Simulation summary

PBEsol predicts that Zr2CN (space group R-3m) has an average DOS within approximately ±0.4 eV of the Fermi level of 0.252 states/eV per atom and a ΔE relative to the P-3m1 configuration of -25.64 meV per atom.

PET-MAD-S 1.6 (machine-learned potential) gives TiMo3N2 (space group Imm2, orthorhombic) (shear strain of +2.25% between the [010] and [100] directions) an E_strain of 2.436 meV per atom and a shear component of the stress tensor of 2.937 GPa.

PBEsol predicts that TaTi3Si4 (space group Pmmm) (-0.8% uniaxial strain along [100]) has an average DOS within approximately ±0.2 eV of the Fermi level of 0.573 states/eV per atom, an E_strain of 0.387 meV per atom and an applied uniaxial stress (σ > 0 for tension) of -1.282 GPa.

PBE predicts that ZrWC2 (space group P-6m2) (+1.2% biaxial strain in the (0001) plane) has a computed energy band gap of 0.0 eV.

LDA predicts that In3AsSb2 (space group I-4m2, tetragonal) has an incompressibility of 50 GPa.

LDA predicts that a 2D sheet of NbMoSe2Te2 (-1.5% in-plane biaxial strain) (remark: doubtful) has a work function φ of 5.2 eV.

HSE06@PBE predicts that Al2SeS (space group Pmn21) (-0.5% uniaxial strain along [001]) has a computed energy band gap of 2.4 eV.

EAM (force field) predicts that gamma′-trinickel aluminide (space group Pm-3m, cubic) has a V/N of 12 Å³/atom.

LDA predicts that ordered W0.5Mo0.5SSe (space group P-6m2, hexagonal) has a harmonic average of the effective mass of holes over crystal directions of 0.748 m_e.

r2SCAN predicts that TiWN2 (space group P3m1, trigonal) has a V/N of 10 Å³/atom.

optB88-vdW predicts that GePb2O6 (space group C222, orthorhombic) (remark: doubtful: it includes the strain energy of another functional's geometry) has an E_f of -0.9 eV atom⁻¹.

PBEsol predicts that a 2D sheet of MoSeTe has a harmonic average of the effective mass of holes over crystal directions of 0.849 m_e and a mean in-plane stiffness (2D Young's modulus) of 100.7 N/m.